First-principles data

La₄P₃Se (No. 139) / vdW-DF (remark: doubtful: it includes the strain energy of another functional's geometry) / formation energy: -1.8 eV per atom
InZnLa₄ (No. 123) / PET-MAD-S 1.6 (machine-learned potential) / formation energy: -0.3 eV per atom
AlRh₃Sr₂ (No. 166) / PBEsol / formation energy: -0.4 eV per atom
Ca2MgS3 (Immm) / MACE-MPA-0 (machine-learned potential) / formation energy: -1.9 eV per atom
Cu₄PtLa (No. 187) / TM / formation energy: -0.3 eV per atom
Zn₂Au₄YLa₅ (No. 107) / MACE-MPA-0 (machine-learned potential) / formation energy: -0.6 eV per atom
AlMgY (No. 74) / MS2 / formation energy: -0.3 eV per atom
Al₂Ga₃N₂Sb₃ (No. 119) / PET-MAD-S 1.6 (machine-learned potential) / formation energy: -0.1 eV per atom
AlMg₂NaS₄ (No. 121) / MACE-MPA-0 (machine-learned potential) / formation energy: -1.3 eV per atom
Pb₃S₂Se (No. 139) / LDA (remark: doubtful: it includes the strain energy of another functional's geometry) / formation energy: -0.6 eV per atom
Ba2Er2O5 (C2/m) / MACE-MPA-0 (machine-learned potential) / formation energy: -3.2 eV per atom
D022 Ni₃V (No. 139) / PBEsol / formation energy: -0.3 eV per atom
KScO2 (P4/nmm) / vdW-DF-cx / formation energy: -3.0 eV per atom
Hg₆S₅Se (No. 157) / mBEEF (remark: doubtful: it includes the strain energy of another functional's geometry) / formation energy: -0.2 eV per atom
Os₂TiGe (No. 225) / LDA / formation energy: -0.4 eV per atom
Cu₃Ba₂ (No. 166) / BEEF-vdW / formation energy: -0.1 eV per atom
W2InGaO8 (Imm2) / PBEsol / formation energy: -1.9 eV per atom
GaInCu₂Te₂Se₂ (No. 1) / optB88-vdW (remark: doubtful: it includes the strain energy of another functional's geometry) / formation energy: -0.3 eV per atom
Y2Hf3TiIr4 (C222) / PBEsol / formation energy: -0.8 eV per atom
pyrochlore Zr₂Lu₂O₇ (No. 227) / SCAN (remark: doubtful: it includes the strain energy of another functional's geometry) / formation energy: -3.8 eV per atom
Al₄P₂AsSb (No. 82) / r²SCAN / formation energy: -0.6 eV per atom
AuRu₂Y₃ (No. 123) / PBEsol / formation energy: -0.5 eV per atom
RhGe₂ (No. 140) / r²SCAN / formation energy: -0.2 eV per atom
La3Y2LuSe3S3 (Cm) / optB86b-vdW (remark: doubtful: it includes the strain energy of another functional's geometry) / formation energy: -2.1 eV per atom
Sc₃K₃Se₂STe₃ (No. 8) / r²SCAN / formation energy: -1.7 eV per atom
Sn₂PtPd₅ (No. 139) / r²SCAN / formation energy: -0.5 eV per atom
B20 RuGe / r²SCAN / formation energy: -0.3 eV per atom
SP₂O₆F₂ (No. 147) / r2SCAN+D3(BJ) / formation energy: -1.8 eV per atom
BaCuGe3 (I4mm) / r²SCAN / formation energy: -0.4 eV per atom
PbHg5S2Te4 (P3m1) / MACE-MPA-0 (machine-learned potential) / formation energy: -0.1 eV per atom
LiAgAl2Te4 (I-42m) / BEEF-vdW / formation energy: -0.5 eV per atom
Zr₂CSb (No. 166) / MS1 / formation energy: -0.8 eV per atom